Simulation summary

Within harmonic transition-state theory on optB88-vdW//rev-vdW-DF2, the splitting of SiH3CH3* into CH3* and SiH3* on the Mo5Si3(110) surface with silicon as the outermost layer (remark: the same calculation in rev-vdW-DF2 missed its lab check on barriers; it probably has a faster way to split) is found to have a log10 of the forward rate constant in s⁻¹ at 200 °C of -6.7, a log10 of the forward rate constant in s⁻¹ at 300 °C of -3.4, a log10 of the forward rate constant in s⁻¹ at 400 °C of -1.0, a base-10 logarithm of the per-site reverse rate constant in s⁻¹ at 300 °C and unit coverages of -5.0 and a log10 of the reactive sticking coefficient at 300 °C of -10.1.
gaseous Ir(C5Me5)(CO) (name: carbonyl(pentamethylcyclopentadienyl)iridium) was studied in binary-encounter-Bethe (BEB) theory on G0W0 levels//ωB97X-D3(BJ) (remark: not checked against measurements; a ground state's spin is unsure), where its peak value of the total electron ionisation cross-section Q_ion equals 37.6 Å² and its incident electron energy at maximum ionization cross section equals 72 eV.